Computed values

| Crystal | Space group | Case | Method | Remark | Result |
|---|---|---|---|---|---|
| substitutional Ir on the Al site 2.2 Å beneath the Al/Ir-terminated (110) surface of IrAl | - | - | BEEF-vdW on rescaled rev-vdW-DF2 geometries | the same calculation in rev-vdW-DF2 missed its lab check on pure metals | substitution energy of Ir for Al relative to bulk Ir and bulk Al 3.43 eV; energy of segregation from the corresponding site 4.4 Å deep to this site (negative if favorable) -0.49 eV |
| amorphous In-Ga-Zn oxide (In:Ga:Zn = 5:1:6) | - | H atom (neighbours In at 1.86 Å (which has 4 O), In at 2.06 Å (5 O); nearest O at 2.50 and 2.59 Å) at an O vacancy with one H 2.0 Å away (charge -1; as H on metal; the missing O was bonded to 1 In, 1 Ga and 1 Zn; the metals nearest to the vacant site are Zn at 1.6 Å, Ga at 1.7 Å, In at 2.3 Å, Zn at 3.4 Å and In at 3.4 Å) | LAK on r2SCAN geometries | such values missed their lab check, which had only other elements; a learned potential made the glass; it may ionize in a larger cell; metals trap two of the electrons, and in HSE06 such forms are almost never as stable as charge +1 | ²H C_Q 0.059 MHz; asymmetry parameter η of the electric field gradient tensor 0.14 |
| amorphous Ga-Zn oxide (Ga:Zn = 5:1) | - | Ga atom (bonded to 4 O at 1.80 to 1.90 Å), defect-free, quenched sample 4 | r2SCAN with semicore states | such values missed their lab check; a learned potential made the glass | gallium-71 quadrupolar coupling C_Q -33.6 MHz |
| aqueous-phase [Au(SO₄)(OH)(H₂O)₂] | - | square planar, singlet, ligand bound by 1 sulfuryl O; ligand, in any protonation state: sulfate | B3LYP-D4/C-PCM with no outer waters | - | harmonic frequency of the highest-energy normal mode 3732 cm-1 |
| tantalum at the coherent interface between Rh(111) and Ru(0001) | - | areal solute density 1/0.75 nm⁻², commensurate 1:1 surface cells, θ = 0°, ε(Ru) = -0.6%, -0.6% | PBEsol | the same calculation in r2SCAN missed its lab check; an idealized interface, with no sites tried inside the Ru; the conductor would break within itself first | Rice-Wang change in work of separation per solute atom, solute on the Ru fracture surface (negative if embrittling) 2.52 eV |
| Al(CH₃)₃* + RuCl₂(CO)₃* → Al(CH₃)₃Cl* + RuCl(CO)₃* on RuAl(110) (Al/Ru termination) | - | - | RPBE//rev-vdW-DF2 | only an estimate, as no saddle converged | activation barrier with respect to the separately adsorbed reactants 3.48 eV |
| gas-phase protolysis Ni(EtCp)2 + N2H4 → Ni(NH2NH)(EtCp) + EtCpH | - | EtCpH: 1-ethylcyclopentadiene | PW6B95-D3(BJ)//ωB97X-D3(BJ) | the same calculation in ωB97M-V missed its lab check on transition metals' reaction enthalpies | ΔrH(298 K) 108.7 kJ/mol |
| SiH2I2 adsorbed on Ru/Si-terminated CsCl-type RuSi(110) precovered with 3.1 PF3 per nm² | - | in-plane cell area 0.97 nm² | RPBE//rev-vdW-DF2 | the same calculation in rev-vdW-DF2 missed its lab check on clean surfaces; it may split as it lands | adsorption energy (negative values indicate binding) 0.94 eV; adsorption energy difference from the bare surface (positive if weaker) 1.73 eV |
| adsorbed CH₃ on Si-terminated NbSi₂(10-12) carrying 3.9 pre-adsorbed Cl per nm² | - | in-plane cell area 1.53 nm² | optB88-vdW//rev-vdW-DF2 | the same calculation in rev-vdW-DF2 missed its lab check on clean surfaces | adsorption energy (negative values indicate binding) -2.53 eV; adsorption energy difference from the bare surface (positive if weaker) -0.04 eV |
| additional B atom in a-TiSi | - | in one cell, at the most stable site, with nearby atoms Si 2.00, Si 2.04, Si 2.04, Ti 2.34, Ti 2.47, Ti 2.49, Ti 2.54, Ti 2.60, Ti 2.74 Å away, without zero-point energy | r²SCAN | not checked against measurements; a learned potential made the glass | solution energy per atom at the lowest-energy site, referenced to α-rhombohedral B -0.68 eV |
| monoclinic HfO2 | P21/c | F on O's site next to Lu on Hf's site, charge +1, spin 1/2, on the O site with 3 Hf at a mean 2.08 Å, about C1 symmetry, nucleus: Hf with 7 O at 2.06 to 2.18 Å, 2.13 Å from the atom with the most spin | PBEsol on HSE06 geometries | - | local spin population from Voronoi analysis -0.012 electrons |
| Al(N(CH3)2)(iPr-amd) adsorbed on Al-terminated Ni2Al3(10-11) | - | iPr-amd: N,N'-diisopropylacetamidinate | RPBE//rev-vdW-DF2 | the same calculation in rev-vdW-DF2 missed its lab check | formation energy w.r.t. Al(s) + CH₄(g) + NH₃(g) + H₂(g) 9.64 eV |
| Ta(NH₃)Br₅(ads) → TaBr₅(ads) + NH₃(ads) on ε-TaN(10-11) (N termination) | - | - | harmonic transition-state theory on optB88-vdW//rev-vdW-DF2 | the same calculation in rev-vdW-DF2 missed its lab check on barriers; the path may rise further; only an estimate, as no saddle converged; a reactant or product has no intact minimum; further bonds break past the saddle | lg(k_fwd/s⁻¹) at 200 °C 10.7; lg(k_fwd/s⁻¹) at 300 °C 11.0; lg(k_fwd/s⁻¹) at 400 °C 11.3 |
| amorphous phase of In-Ga-Zn-O with 1:2:1 cation stoichiometry | - | O atom (neighbours Ga at 1.75 Å (which has 3 O), Zn at 1.98 Å (4 O), In at 2.25 Å (6 O); 3.41 Å from the defect) at an O vacancy (charge +2; the missing O was bonded to 2 In and 1 Ga; nearest metals Ga at 2.4 Å, In at 2.4 Å, In at 2.4 Å, Zn at 3.0 Å and In at 3.6 Å) | LAK on r2SCAN geometries | such values missed their lab check; a learned potential made the glass | ¹⁷O QCC (C_Q) -4.98 MHz; asymmetry parameter η of the electric field gradient tensor 0.78 |
| the second transition state in the aqueous cleavage of the Ga-O bond of GaCl2(H2O)-OGa(OH)2(H2O) (a cluster model of Ga2O3) by HF | - | 3 further explicit waters, etchant at 1 mol/L, a path on which the metal first binds the new group; at this point: Ga-O breaks | ωB97M-V/SMD//B3LYP-D4 | - | Wiberg bond index of the Ga–O bond to the leaving group 0.09; IAO charge on the central Ga atom 1.09 e; IAO atomic charge on the departing O atom -0.89 e |
| beta-Si3N4 | P63/m | vacancy of N next to interstitial H, on the N site with 3 Si neighbours at a mean 1.73 Å, net spin 1 μB at charge +1 and 0 μB at charge 0, in a metastable form at charge +1 | r2SCAN + one-dimensional multiphonon theory with HSE06 coupling | one charge is never the lowest (negative U); from an extrapolated curve; such values missed their lab check badly, and real capture can be far faster | hole capture cross section by direct multiphonon emission at 300 K for the defect in charge state 0 7.6e-20 cm² |
| FeMn₂(CO)₁₄(cr) | - | molecular solid, space group: C2/m, formula units per primitive cell: 2 | rev-vdW-DF2 | - | dens. 1.943 g/cc; cell edge length parallel to the unique axis 14.315 Å; wavenumber of the lowest-lying optical phonon at the Brillouin zone center 21 cm-1 |
| ZB indium phosphide | - | P_{In}–P_{In} pair, charge -1, spin 1/2, about C1 symmetry, nucleus: P with 3 In at 2.54 to 2.56 Å and 1 P at 2.70 Å, 2.7 Å from the atom with the most spin | DD-PBE0 on HSE06 geometries | this charge is never the stable one | local spin population from Voronoi analysis 0.177 electrons |
| interstitial O near the interface of amorphous HfO2 on amorphous InGaZnO4 | - | 5.5 Å into the amorphous HfO2 from interface 2, bonded to 2 Hf + 1 O at charge +2, bonded to 3 Hf at charge -2 | HSE06 | one site in one model | integrated spin density in charge state -2 0.00 μB; minimum bond length at the O atom (O–Hf bond), charge state -2 1.999 Å; q_IAO(O), charge state -2 -0.75 e |
| H-covered AlN(000-1) | - | neutral Sc atom on Al's site, H on three top atoms in four, 1.00 nm² cell | r2SCAN+rVV10 | - | change in the cell's outward dipole (with Sc in the second atomic layer, from the slab with Sc in the sixth atomic layer) -0.01 e Å; change in the cell's outward dipole (with Sc in the fourth atomic layer, from the slab with Sc in the sixth atomic layer) 0.08 e Å |
| amorphous-phase Ga₂O₃ | - | Ga atom (bonded to 5 O; to 4 O without the defect; 2.48 Å from the defect) at interstitial H (charge +1; as a hydroxyl; nearest metals Ga at 2.4 Å, Ga at 2.5 Å, Ga at 2.8 Å, Ga at 3.0 Å and Ga at 3.1 Å) | r²SCAN | such values missed their lab check; a learned potential made the glass; includes a lasting rearrangement of the glass | gallium-71 quadrupolar coupling C_Q -27.1 MHz; asymmetry parameter η of the electric field gradient tensor 0.31 |
| Ru(0001), with a full layer of H in fcc hollows | - | C atom (in C9H24NO3Si, which has no bond to the surface; bonded to 2 H, O and C; 4.1 Å above the adsorbate-free surface's top heavy atom; one of 2 alike) of reacted (3-aminopropyl)triethoxysilane (turned into C9H24NO3Si (with H from the slab, with no bond to the surface)), coverage 0.63 per nm² | RPBE ΔSCF on r2SCAN+rVV10 geometries | not checked against measurements; other products may be lower; the hole is probably overscreened in this small cell | core-level C 1s binding-energy shift (relative to C bonded to 2 H, O and C in gaseous APTES, after adding the adsorbate-free surface's work function) 0.29 eV |
| amorphous ternary oxide containing indium and zinc in a mole ratio of 2 to 1 | - | O atom (bonded to 3 In and 1 Zn; 3.35 Å from the defect) at an O vacancy (charge 0; the missing O was bonded to 3 In; nearest metals In at 1.7 Å, In at 2.1 Å, In at 3.4 Å, In at 3.6 Å and In at 3.8 Å) | LAK on r2SCAN geometries | such values missed their lab check; a learned potential made the glass; it may ionize in a larger cell | ¹⁷O QCC (C_Q) -1.82 MHz |
| H-decorated V_N near the interface between Si₃N₄ and the polar GaN surfaces | - | Si₃N₄/GaN interface 1, gallium-polar (0001) orientation of the GaN, 1.4 Å into the GaN | r²SCAN | one site in one model; the passivant doesn't stay bonded at the defect; its depth differs with its charge; this method missed its lab check | N–H separation at charge state +2 1.033 Å; nitrogen–hydrogen harmonic stretching wavenumber, charge state +2 3163 cm-1; anharmonic nitrogen-hydrogen stretching wavenumber, charge +2 2928 cm-1; harmonic ν(N-D) at q = +2 2311 cm-1; anharmonic fundamental N–²H stretch wavenumber, charge state +2 2186 cm-1 |
| reaction 7 Al(CH3CH(CH2)CH3)3(g) + ZrBr4(g) → ZrAl3(s) + 4 Al(CH3CH(CH2)CH3)2Br(g) + 13 CH3C(CH2)CH3(g) + 13/2 H2(g) | - | - | rev-vdW-DF2 | this method missed its lab check, putting depositions too far uphill | electronic energy of reaction 7.77 eV; Gibbs reaction energy at 200 °C, all gases at 1 bar each -5.07 eV; Gibbs reaction energy at 300 °C, all gases at 1 bar each -7.36 eV; Gibbs reaction energy at 400 °C, all gases at 1 bar each -9.66 eV |
| otherwise clean GaN(10-10) surface | - | reaction CH3* + H* → CH4(g) (recombinative desorption) at two bonded surface atoms (In-CH3 and N-H), A = 1.32 nm² per surface cell | transition-state theory on HSE06-D3(BJ)//r2SCAN+rVV10 | r2SCAN+rVV10 missed its lab check on barriers | base-10 logarithm of the barrier-crossing rate constant in s⁻¹ at 700 °C -0.5; base-10 logarithm of the barrier-crossing rate constant in s⁻¹ at 900 °C 1.8; base-10 logarithm of the barrier-crossing rate constant in s⁻¹ at 1100 °C 3.4 |
| additional O atom in a-Ta₅₀Si₂₀N₃₀ | - | one simulation box, in the deepest energy well, surrounded by Ta at 2.09, 2.11, 2.15 and 2.20 Å | r²SCAN | a most stable site has a host atom moved to another place, and a lower one may have been missed; a learned potential made the glass | vibration frequency of the softest of the three oxygen modes in a static host 390 cm-1; O vibrational frequency (host atoms fixed, middle of three modes) 417 cm-1; oxygen vibrational wavenumber in the fixed host (highest of three modes) 541 cm-1 |
| α-alumina | R-3c | Ga_{Al}–Ca_{Al} pair, charge 0, spin 1/2, about C1 symmetry, nucleus: Ca with 6 O at 2.08 to 2.32 Å, part of the defect, 4.13 Å from the atom with the most spin | DD-PBE0 on HSE06 geometries | the isotropic part lacks core polarization | isotropic ⁴³Ca hyperfine coupling a -9.02 MHz; anisotropic ⁴³Ca hyperfine constant b (A∥ = a + 2b) -2.79 MHz |
| (Li, Ga)-codoped w-ZnO with Li on 16.7% and Ga on 16.7% of cation sites | - | zero external stress, random alloy modelled by one Zn₃₂Li₈Ga₈O₄₈ SQS, no domain walls | PBEsol | not checked against measurements | stress-form piezoelectric constant (e33) 1.22 C m⁻²; stress-form piezoelectric constant (e31) -0.55 C m⁻²; stress-form piezoelectric constant (e15) -0.47 C m⁻²; piezoelectric stress constant e31,f of a clamped thin film -1.13 C m⁻² |
| ferroelectric Pca2_1 Hf₀.₅Zr₀.₅O₂(001) film sandwiched between W(110) electrodes under short-circuit conditions | - | N = 8 cation planes, ordered alloy, bcc W strained to the film, abrupt monodomain model, polarization counted from cubic fluorite, pointing away from the bottom interface, one added H between cation planes 5 and 6 counted up from the bottom, one per 79 Å², neutral supercell | r2SCAN+rVV10 | not checked against measurements | defect formation energy of the additional H, from H₂ at 0 K, without corrections 0.98 eV; defect-induced Bader electron gain of the bottom electrode's own atoms 0.10; ΔNe (Bader, defect to top electrode's own atoms) 0.12; Bader charge of the added H 0.59 e |
| polar orthorhombic (Pca21) Hf0.5Zr0.5O2 with Tm on 12.5% of the cation sites and compensating vacancies on 3.12% of the O sites | - | stress-free, one quasi-random Hf14Zr14Tm4O62 cell | r2SCAN+rVV10 | - | mass per unit volume 8.291 g/cc; effective frequency of the polar phonons 287 cm-1 |
| clean strained Si(001)-(2×1), ε∥ = +3.0% | - | neutral Ga atom on Si's site, A = 2.51 nm² per surface cell | r2SCAN+rVV10 | a bare dimer is flat rather than buckled in some state; a structure isn't fully relaxed; on this stretched face a flat dimer may be lower; the reference has a trapped carrier, so it depends on that one's depth | average Ga-host bond distance d_avg (surface atomic layer) 2.40 Å; mean host–Ga bond length for substitutional Ga in the third atomic layer between the dimer rows 2.43 Å; mean nearest-neighbour Ga–host distance in the fourth atomic layer, between dimer rows 2.43 Å; mean Ga–host bond distance at a ninth-layer site 2.41 Å |